Within HSEsol, tetragonal ZnLiCsF4 [P4/mmm] is found to have a calculated VBM–CBM gap of 6.02 eV.
Within PBE+U, orthorhombic VMnNa2F7 [Imma] is found to have a maximum atom-resolved spin moment of 4.670 Bohr magnetons.
orthorhombic NiPtCo2Fe2 [Amm2] (under biaxial strain of -2% in the (001) plane) was studied in DFT (PBE), where its unit-cell edge length a equals 2.829 Å, its cell length b equals 5.539 Å, its unit-cell parameter c equals 18.53 Å, its calculated density equals 11.06 g/cc, its ⟨dNN⟩ equals 2.454 Å and its shortest Pt–neighbor distance in the first coordination shell equals 2.650 Å.
Within DFT (PBE), MgZnO2 [P3m1] (-0.8% biaxial strain in the (0001) plane) is found to have an atomic volume of 12.2 Å³/atom.
trigonal PtK2C2 [P-3m1] (sheared by +1.8% between the [11-20] and [1-100] axes) was studied in SCAN (remark: doubtful), where its hole effective mass (harmonic mean over directions) equals 0.415 m₀.
tetragonal CrAuSr2O4 [P4/mmm] was studied in PET-OMat-S (machine-learned potential) (remark: not the ground state; without LO-TO splitting), where its maximum zone-center phonon frequency (no LO-TO splitting) equals 575 cm⁻¹.
tetragonal LaSi2NbO8 [I-4m2] (under biaxial strain of +1.5% in the (001) plane) was studied in DFT (PBE), where its unit-cell edge length a equals 7.050 Å, its unit-cell parameter c equals 5.984 Å, its calculated density equals 4.645 g/cc, its ⟨dNN⟩ equals 1.761 Å, its shortest La–neighbor distance in the first coordination shell equals 2.388 Å and its maximum first-shell La–neighbour separation r_max equals 2.459 Å.
monoclinic MoTi3Si4 [Pm] was studied in DFT (PBEsol), where its average DOS within approximately ±0.2 eV of the Fermi level equals 0.590 states/eV per atom.
rhombohedral SnSi6C7 [R3m] (+1.2% axial strain in the [0001] direction) was studied in DFT (PBEsol), where its mean ε_trans equals -0.128 %.
Within DFT-LDA, GeSiO4 [Pc] (+3% biaxial strain in the (001) plane) is found to have a hole effective mass (harmonic mean over directions) of 3.485 m₀, a ΔE vs. the undeformed cell of 3.417 meV/atom and a mean in-plane normal stress in the tension-positive convention of 1.555 GPa.
orthorhombic NiPdGeSi [Pmc21] (under biaxial strain of +2% in the (001) plane) was studied in DFT (PBE), where its atomic volume equals 14.7 Å³/atom.
Within PET-OMat-S (machine-learned potential), HfRuMoN3 [I4mm] is found to have an atomic volume of 10.8 Å³/atom.
Within DFT (PBEsol), δ-WN [P-6m2] (+2.4% uniaxial strain along [1-100]) (remark: without LO-TO splitting) is found to have a maximum zone-center phonon frequency (no LO-TO splitting) of 484 cm⁻¹.
Within DFT (PBE), cubic TaBaO3 [Pm-3m] is found to have an average DOS within approximately ±0.2 eV of the Fermi level of 0.229 states/eV per atom, a G_Hill of 94.16 GPa, a Young's modulus (Voigt–Reuss–Hill average) of 240.2 GPa, an elastic constant C11 of 333.3 GPa, an elastic constant C12 of 100.4 GPa and an elastic constant C44 of 81.67 GPa.
Within optB88-vdW, trigonal Al4YBN6 [P3m1] is found to have a calculated min. direct gap of 2.732 eV.
monoclinic Sn6SSe2Te3 [C2/m] (under biaxial strain of +1% in the (001) plane) was studied in DFT (PBEsol), where its atomic volume equals 28.3 Å³/atom.